compound, space group, system, method, remark, result
"(Ca, Ti) co-doped layered hexagonal AlN with 8.33% Ca and 8.33% Ti on the cation sites, layers held flat", -, "0% biaxial strain relative to the wurtzite phase's (0001) plane, one Al40Ca4Ti4N48 SQS cell", r²SCAN+rVV10, -, effective coordination number of N 3.4; mean N bond length 1.852 angstrom
a-As2Se3, -, "one N2 molecule, at the bottleneck of one simulation cell, centered 2.17 Å from the nearest atom of the unperturbed glass, shortest guest–host contact N···As 2.96 Å", r²SCAN on r²SCAN+rVV10 geometries, "not checked against measurements; a learned potential made the glass; one of the path's saddles is unconfirmed, so the barrier may be too low; a lower path may be missing; the top is approximate, as no saddle converged", "permeation energy barrier ΔE_perm (top of the easiest pathway through the glass, with the free gas as zero) 1.22 eV; activation energy for diffusion, from the most stable site to the top of the easiest path through the glass 1.02 eV"
Si-I, -, "defect pair of Au at a substitutional site and Sn at a substitutional site, energetically preferred configuration in each charge state", HSE06, the spin is unsure, "ΔE_form at ε_vol = -1.5% (hydrostatic), q = +1, E_F at VBM 127 meV; ΔE_form at ε_vol = +1.5% (hydrostatic), q = +1, E_F at VBM -124 meV; formation energy relative to the unstrained crystal at -2% biaxial strain in the (001) plane, most stable orientation, defect charge +1, Fermi energy at the valence band edge -24 meV; formation energy relative to the unstrained crystal at +2% biaxial strain in the (001) plane, most stable orientation, defect charge +1, Fermi energy at the valence band edge -199 meV; strain-induced shift in formation energy for the lowest-energy defect orientation, uniaxial stress along [110], -1% strain, q = +1, E_F = E_VBM 48 meV; strain-induced shift in formation energy for the lowest-energy defect orientation, uniaxial stress along [110], +1% strain, q = +1, E_F = E_VBM -123 meV"
Al2Cu, #140, "free-standing (110) slab, 3.11 nm thick,, ordered nitrogen adsorption at 4.9 atoms/nm² on the upper face of a slab of 29 atomic planes, each side ending in Al initially 1.35 Å from the Al plane beneath, conduction along [001] at 300 K", RPBE on rescaled r²SCAN geometries, not checked against measurements, "ballistic-limit G/W 25.4 G₀/nm; ballistic conductance per unit cross-sectional area 0.619 ×10¹⁵ S/m²; ballistic conductance per unit area normalised by its bulk value 0.549; bulk-normalized conductivity (CRTA, same τ as bulk) 0.381; ballistic conductance relative to the clean film along the same crystal direction 0.700"